{"formula": "a Si dangling bond (backed by three C) with added SH near the interface of Al2O3 on 4H-SiC(0001)", "case": "0.9 Å into the 4H-SiC from interface 1, the Si face, (0001), of 4H-SiC against Al2O3", "xc": "HSE06 hybrid DFT", "remark": "one site in one model; a lower structure may be missing; the passivant also bonds to other atoms; the passivant doesn't stay bonded at the defect; the defect moves or rebonds away from this site; a nearby site is lower; a lower state of another sort isn't counted; its depth differs with its charge; this method missed its lab check", "Et − Ev (+2/0), 4H-SiC [eV]": 0.66}
{"formula": "the aqueous cleavage of the Si-O bond of SiF3-OSiH3 (a cluster model of SiO2) by HF", "case": "no further explicit waters, etchant at 1 mol/L, associative path", "xc": "DLPNO-CCSD(T)/CBS//B3LYP-D4 plus ωB97M-V/SMD solvation", "remark": "this method missed its lab check; no saddle was found, so a constrained structure stands in for it; in ωB97M-V/SMD it lies below a neighboring minimum, so is no barrier from that side", "ΔG of TS2 vs. separated reactants (Si–O cleavage, 25 °C) [kJ/mol]": 19.0}
{"formula": "amorphous InGaZnO_x (In/Ga/Zn molar ratio 1/3/6)", "case": "Zn atom (bonded to 4 O and 1 H; to 4 O without the defect; 1.84 Å from the defect) at interstitial H (charge -1; as H on metal; nearest metals Zn at 1.6 Å, Zn at 1.8 Å, Zn at 2.6 Å, Ga at 2.9 Å and Ga at 3.4 Å)", "xc": "r2SCAN meta-GGA", "remark": "not checked against measurements; a learned potential made the glass; usually not the lowest form at this charge; includes a lasting rearrangement of the glass; without the cell's charged background, about 0.2 eV higher per unit of positive charge; with the core hole its sign may differ", "Zn 1s binding energy shift in the initial-state approximation, relative to the Zn mean in the pristine film [eV]": 0.01, "initial-state ΔBE(Zn 1s) vs. the same atom without the defect [eV]": -0.03}
{"formula": "the aqueous cleavage of the Si-N bond of Si(NH2)2(OH)-NH2 (a cluster model of silicon nitride) by H2F3⁻", "case": "3 further explicit waters, etchant at 1 mol/L, associative path", "xc": "ωB97M-V/C-PCM//B3LYP-D4", "remark": "this method missed its lab check", "relative Gibbs energy of the pre-reactive complex (25 °C, separated reactants as zero) [kJ/mol]": 5.5, "ΔG_TS1 relative to the sum of the isolated reactants (Si–F bond making, T = 25 °C) [kJ/mol]": 30.0, "ΔG of the first intermediate (adduct) vs. separated reactants at 25 °C [kJ/mol]": -35.0, "Gibbs free energy change from the separated reactants to the second intermediate, an adduct, at 25 °C [kJ/mol]": -33.8, "ΔG of TS2 vs. separated reactants (Si–N cleavage, 25 °C) [kJ/mol]": -24.8, "G(product complex) − G(separated reactants) at 25 °C [kJ/mol]": -85.0}